Computed values

solid Ga(C11H13N2O)(Me)2 (C11H13N2O has SMILES CC([O-])=CC(C)=NCc1ccccn1) (molecular crystal, space group Pnma, 4 formula units per primitive cell, hypothetical packing copied from the Al analogue) was studied in rev-vdW-DF2, where its dens. equals 1.426 g cm⁻³, its min(a, b, c) equals 7.298 Å, its median of the three unit-cell edge lengths equals 7.774 Å and its lattice constant along the longest cell axis equals 23.725 Å.
Within rev-vdW-DF2, the reaction CCHCH2O* + O* → CCHCHO* + OH* on Co(0001) is found to have a breaking C-H bond distance at the TS of 1.39 Å, a forming H-O bond distance at the TS of 1.25 Å, a ν_imag of the transition state (magnitude, slab frozen) of 1553 1/cm, a net charge on the adsorbate at the saddle point (Bader partitioning) of -1.76 e and a zero-point energy contribution to the forward activation barrier of -0.16 eV.
Within r2SCAN+rVV10, wurtzite Al0.75Sc0.25N with Mg on 4.17% of the cation sites and Zr on 4.17% of the cation sites (stress-free, one quasi-random Al32Sc12Zr2Mg2N48 cell, single domain) (remark: not checked against measurements) is found to have an elastic stiffness C11 of 312 GPa, an elastic stiffness C12 of 147 GPa, an elastic stiffness C13 of 131 GPa, an elastic stiffness C33 of 224 GPa and an elastic stiffness C44 of 100 GPa.
Within PBE0-D3(BJ)//ωB97X-D3(BJ), the gas-phase ligand-exchange reaction RhCl3 + BH3 → RhHCl2 + BH2Cl (remark: not checked against measurements; a ground state's spin is unsure; part of the path wasn't followed, so the barrier may be higher) is found to have a ΔHTS (298 K, singlet, step 2 of 2, vs. separated reactants) of -148.5 kJ/mol.
Within r²SCAN, defect complex of an oxygen vacancy and an added hydrogen atom near the a-SiO2/a-InGaZnO4 heterointerface (model 2) (2.3 angstroms inside the InGaZnO4 (amorphous) from interface 1) (remark: one site in one model; the defect moves or rebonds away from this site; an unsure charge correction; a lower structure may be missing; the passivant doesn't stay bonded at the defect; a nearby site is lower; a lower state of another sort isn't counted; includes a wider rearrangement of the stack; not checked against measurements) is found to have an energy change on passivation, atoms exchanged with H2 molecules, Fermi level at midgap of amorphous InGaZnO4 (negative if exothermic) of -1.24 eV.
Within r²SCAN, interstitial O in amorphous In-Ga-Zn oxide (In:Ga:Zn = 2:1:2) (charge -1, with O bonded to Zn at 1.96 Å, In at 2.13 Å, In at 2.18 Å) (remark: a learned potential made the glass) is found to have an atoms-in-molecules (AIM) charge on that oxygen atom of -1.04 e.
One H2 molecule in amorphous SiBCN network in which 8% of the atoms are hydrogen (simulation cell Si28B24N54C8H10) (most stable site in a single supercell, center 2.82 Å from the nearest unperturbed host atom, shortest guest–host distance d(H–H) = 2.68 Å, static) was studied in r2SCAN+rVV10 (remark: the glass is a bond-switching model; for the intact gas, which may also react with the glass), where its atoms-in-molecules (AIM) net molecular charge equals 0.00 e, its bond distance within the molecule equals 0.749 Å, its largest atomic displacement u_max (glass atoms only) equals 0.02 Å and its glass strain energy equals 0.00 eV.
interstitial H in amorphous In-Ga oxide (In:Ga = 1:5) (180-atom sample no. 3) was studied in HSE06 (relaxed in HSE06) (remark: a learned potential made the glass; the activation energy is too high, to judge by measurements), where its long-range Em from the lowest-energy site in the +1 charge state equals 1.76 eV.